Formula  Space group  Theory  Shear modulus μ [GPa]  E-modulus [GPa]
tetragonal Yb6Nb34C39  I4/m, no. 87  r²SCAN  191  465
tetragonal Ru2GaAlSi  I4mm, no. 107  r²SCAN  132  328
La2Pd2S  P-3m1  r²SCAN  19  52
tetragonal KSc(C2O4)2·4H2O  I4_1/a, no. 88  r²SCAN  13  36
trigonal Pt5Cu3Zn  P-3m1, no. 164  r²SCAN  76.5  206
tetragonal Hf2MnIr  P4/mmm, no. 123  r²SCAN  96  250
tetragonal BiSc4Te3  I4/mmm, no. 139  r2SCAN+rVV10  36  92
monoclinic ScHf6TaGe16  C2, no. 5  r²SCAN  74  185